Computed values

When the (010) surface plane of NbW (Cmmm) (4.6 Å film) is calculated with PBE, the computed band gap is 0.0 eV.
We ran HSE06@PBE on a (001) film of MgS (about 10 Å thick) and found that its computed minimum direct band gap is 4.375 eV.
We ran LAK on a sheet of Sc2SeS2 and found that its electron affinity is 5.0 eV.
We ran PBEsol on a tin dopant on an indium site (Sn_In) (4-fold site) in Ca₂In₂O₅ (Ima2) (1 in 8) (remark: doubtful) and found that its total magnetic moment per cell is 0.259 Bohr magnetons and its maximum atom-resolved spin moment is 0.037 Bohr magnetons.
We ran r²SCAN+rVV10 on a sheet of GeSb₂Te₄ (R3m) (1 layer) and found that its average nearest-neighbor distance ⟨dNN⟩ is 2.963 Å, its distance between the outermost atomic planes is 11.08 Å and its lattice parameter a is 4.220 Å.
We ran TPSS on the (010) surface plane of GeSe₂ (Fdd2) (15.7 Å film) (remark: doubtful: it includes the strain energy of another functional's geometry) and found that its specific surface energy is 0.2 J/m^2.
When LiNaNbS₆Ta (R3) is calculated with MACE-MPA-0 (machine-learned potential) (remark: doubtful: the cell and its end members may not have kept one structure), the mixing enthalpy with respect to R3 Li₂TaNbS₆ and R3 Na₂TaNbS₆ is 7.995 meV per atom.
We ran LDA on hexagonal CdS and found that its computed minimum direct band gap is 1.027 eV. In the lab, it shows a band gap of 2.53 eV (298 K).
We ran LDA on a sheet of Ge₄SSeTe₂ (Pm) (1 layer) (remark: doubtful) and found that its electron affinity is 4.0 eV.
We ran PBEsol on CuNi2O4 (Fd-3m) (remark: doubtful) and found that its D(E) averaged from about 0.4 eV below to about 0.4 eV above EF is 0.569 states/eV per atom and its near-EF spin polarization is 37.89 %.
When a neutral vacant niobium site (Va_Nb) in NbS₃SeW (P3m1) (24-atom cell) is calculated with GFN1-xTB (tight binding), the D(E) averaged from about 0.4 eV below to about 0.4 eV above EF is 0.532 states/eV per atom.
When Hg substituting for Au in L12 AuCu3 (Pm-3m) (1 in 8) is calculated with PBE, the D(E) averaged from about 0.4 eV below to about 0.4 eV above EF is 0.312 states/eV per atom.
We ran LDA+U on O₅TaV (P2₁/m) and found that its computed minimum direct band gap is 1.876 eV.
When a germanium dopant on an antimony site (Ge_Sb) (site 1 of 5) in Al₃Ga₂Sb₅ (Cm) (1 in 15) is calculated with r²SCAN (remark: doubtful), the ΔE_sub is 0.8 eV.
When the (110) surface plane of CrN₂Ti (P4/mmm) (6.3 Å film) is calculated with PBE, the workfunction is 3.4 eV.
We ran vdW-DF-C09 on the (11-20) surface of CoNiSi4 (R-3m) (7.5 Å film) (remark: doubtful: it includes the strain energy of another functional's geometry) and found that its specific surface energy is 1.9 J/m^2.